First-principles data

With MGGAC, we obtain for ordered Hf0.5Zr0.5Mo (space group Fm-3m, #225) (in the unit cell of HfTaMo2) a calculated energy band gap of 0.00 eV.